We ran MACE-MPA-0 (machine-learned potential) on the (110) surface plane of PtNi2CuAl2 [P4mm] (8.2 Å film) and found that its surface energy σ is 1.36 J m-2. We ran hybrid DFT (HSE06) on the (100) surface plane of FeCoGa [I4mm] (5.7 Å film) (remark: doubtful: it includes the strain energy of another functional's geometry) and found that its surface energy σ is 1.68 J m-2. When the (100) surface of RhCo5Ni2 [Pmmn] (10.1 Å film) is calculated with vdW-DF2 (remark: doubtful: it includes the strain energy of another functional's geometry), the surface energy σ is 1.63 J m-2. When the (110) surface plane of Pd2AgSn [Fm-3m] (6.8 Å film) is calculated with HSE12 (remark: doubtful: it includes the strain energy of another functional's geometry), the surface energy σ is 1.04 J m-2.